Computed values

formula	case	theory	remark	ΔEB(Hf 4f) relative to the same atom in the defect-free system [eV]	Hf 4f initial-state shift referenced to the same atom without the defect [eV]	final-state contribution to the Hf 4f core-level shift relative to the same atom without the defect [eV]
m-phase HfO2(001) on an amorphous SiO2 layer	Hf atom (bonded to 6 O at 2.03 to 2.24 Å and 1 Si at 3.08 Å; 2.1 Å from the defect's centre; 1.0 Å into the monoclinic HfO2 from the interface) at an O vacancy (charge 0; 0.6 Å into the amorphous SiO2 from the interface) in a stack	PBEsol ΔSCF on HSE06 geometries	atoms' shifts narrowly missed their lab check; one small model of the interface; the frozen core made Hf's shifts 21% too large in test molecules	-0.02	0.18	-0.20